Computed values

[r2SCAN molecular dynamics] InGaZnO4, recoiling O atom, layered, Ga/Zn-ordered structure, axes b < a < c, bonded to 2 Ga and 2 Zn, 182-atom cell at 0 K, kicked along [0.08 1 0.03], 40° from pointing at a bonded neighbour, on a line that passes 0.6 Å from the O atom 3.2 Å ahead, one trajectory after a recoil of 17.2 eV: final PKA distance d_final from its starting site = 3.7 Å